Simulation summary

Formula & Space group & System & Method & Remark & Maximum zone-center phonon frequency (no LO-TO splitting) [cm-1] \\
\hline
MgFeNi2C & P4/mmm & -1.5% uniaxial strain along [100] & MACE-MPA-0 (machine-learned potential) & without LO-TO splitting & 529 \\
ordered Sr0.5Ca0.5LiSn & P-3m1 & - & DFT-r2SCAN & without LO-TO splitting & 344 \\
V3CN2 & Ima2 & - & DFT-PBEsol & without LO-TO splitting & 762 \\
Ag1 Al2 Cu5 & P4/mmm & - & DFT-PBEsol & without LO-TO splitting & 301 \\
Sb4O2S2TeSe & Cm & +1% uniaxial strain along [010] & PET-OMat-S+D3(BJ) (machine-learned potential) & without LO-TO splitting & 564 \\
Al2 Ga2 N3 P1 & Cmm2 & - & MACE-MPA-0 (machine-learned potential) & without LO-TO splitting & 543 \\
Cd2Hg2ZnTe5 & R3m & - & Stillinger-Weber (force field) & without LO-TO splitting & 260 \\
PdAg2 & P-3m1 & on the lattice of PdZn2 & DFT-HSE06 & without LO-TO splitting & 249 \\
CdBr3 & C2 & - & DFT-PBEsol & without LO-TO splitting & 202 \\
Ir4 Ni1 Si2 & R-3m & +1.5% biaxial strain in the (0001) plane & PET-OMAD-S (machine-learned potential) & without LO-TO splitting & 364 \\
As1 K1 O5 Zr1 & C2/c & - & SevenNet-l3i5 (machine-learned potential) & without LO-TO splitting & 863 \\
Cu1 Ge1 Rh2 & P4/mmm & - & PET-OMat-S (machine-learned potential) & without LO-TO splitting & 250 \\